Computed values

ZrO2:Ti (6.25 cat%) in the monoclinic P21/c phase, coherent with the (111) plane of the polar phase at 0% biaxial strain, in its own most stable orientation, one SQS supercell (Zr30Ti2O64) by r2SCAN (remark: not checked against measurements; the monoclinic phase is strongly distorted) → theoretical band gap (counting any defect levels) 3.77 eV